Within mBJ, Mg2CdSe3 (Cc) is found to have an electron effective mass m* of 0.26 m_e.
Within r²SCAN, Li2BaGeO4 (I-42m) is found to have an electron effective mass m* of 0.47 m_e.
Within GGA-PBEsol, Cs2BaSrTe2F2 (P4mm) is found to have an electron effective mass m* of 1.06 m_e.
Within SCAN, YSc3Rh4Te4 (P-43m) is found to have an electron effective mass m* of 0.14 m_e.